Computed values

When a free-standing (112) film of 8 cation layers cut from tetragonal (P42/nmc) HfO2 (indexed on a 3.6 × 3.6 × 5.2 Å cell, with 1 × (O replaced by 2 F) on each face per 36 Å² cell) is calculated with r2SCAN+rVV10 (remark: not checked against measurements; it may have no barrier to the lower form; only metastable), the interlayer relaxation between cation layers 1 and 2 relative to the bulk (numbered from the surface, averaged over both faces) is -10.2 %, the interlayer relaxation between cation layers 2 and 3 relative to the bulk (numbered from the surface, averaged over both faces) is 6.5 %, the interlayer relaxation between cation layers 3 and 4 relative to the bulk (numbered from the surface, averaged over both faces) is -1.4 % and the interlayer relaxation between cation layers 4 and 5 relative to the bulk (numbered from the surface, averaged over both faces) is 3.2 %.